DFT results

formula & symmetry & case & functional & average volume per atom [Å³/atom] \\
\hline
Si$_2$C$_3$ & I$\bar{4}$m2 & external pressure of 2.5 GPa & GFN1-xTB (tight binding) & 9.9 \\